crystal; symmetry; functional; energy of formation [eV/atom]
Ir4Pr5Sn10; P4/mbm; r2SCAN meta-GGA; -0.7